Simulation summary

Pb3SnSe4 in Cmmm
functional: PBEsol
mean atomic volume: 28 Å3/atom

Mn4Fe3Ni in P-4m2
functional: MEAM (force field)
minimum optical phonon frequency ω_min at the Γ point (imaginary modes negative): 100.4 cm^-1

TaO2 in I41/a, shear strain of +4.5% between the [110] and [001] directions
functional: r2SCAN
minimum optical phonon frequency ω_min at the Γ point (imaginary modes negative): 54.75 cm^-1

MnH2 in I4/mmm, at 15 GPa
functional: PBEsol+SOC
remark: not the ground state
density of states within about 0.4 eV of the Fermi energy: 0.807 states/eV per atom
maximum local spin moment: 0.000 μB

Cu4FeAl5 in P4/mmm
functional: LDA
density of states within about 0.2 eV of the Fermi energy: 0.259 states/eV per atom

Ir7Ni in Fm-3m
functional: r2SCAN
remark: doubtful: it includes the strain energy of another functional's geometry
E_form: 0.0 eV per atom

hexagonal Ni3Sn, under uniaxial strain of +1% in the [11-20] direction
functional: r2SCAN
density of states within about 0.2 eV of the Fermi energy: 0.578 states/eV per atom
strain energy: 0.778 meV per atom
axial stress under uniaxial loading (tensile positive): 2.089 GPa

AgScSeS in R3m
functional: HSE06
electron effective mass: 1.03 m₀

PbMn4Se2Te3 in I-4m2, on the lattice of PbCd4Se2Te3
functional: r2SCAN
net spin moment: 2.0 μB per atom

Pd3Au2AgIn2 in R3m
functional: PBEsol
density of states within about 0.2 eV of the Fermi energy: 0.351 states/eV per atom

La2FeTiSe6 in Fm-3m
functional: MACE-MPA-0 (machine-learned potential)
E_form: -1.1 eV per atom

Mn2NiAu3 in Cmmm
functional: PBEsol
density of states within about 0.4 eV of the Fermi energy: 0.600 states/eV per atom
maximum local spin moment: 3.773 μB

MgAl2SiO6 in P-3m1
functional: r²SCAN+D3(BJ)
electron effective mass: 0.48 m₀

TaFe2P2 in P-3m1
functional: SevenNet-l3i5 (machine-learned potential)
E_form: -0.7 eV per atom

La10Ag8ZnCu in I4/mmm
functional: BEEF-vdW
density of states within about 0.4 eV of the Fermi energy: 1.169 states/eV per atom

AlVO3 in C2/m, collinear up-up-down state
functional: PBEsol
calculated bandgap: 0.0 eV